## gaseous HfO, name: hafnium monoxide
ωB97M-V//ωB97X-D3(BJ) results
remark: not checked against measurements; includes a large, rough spin-orbit shift
vertical first electron affinity: 0.46 eV
adiabatic electron affinity (AEA): 0.52 eV
first VDE of the corresponding monoanion: 0.63 eV